DFT results

| crystal | space group | system | functional | formation enthalpy [eV per atom] |
|---|---|---|---|---|
| V₅Ge₃B | P6₃/mcm | NSP calculation | r²SCAN | -0.5 |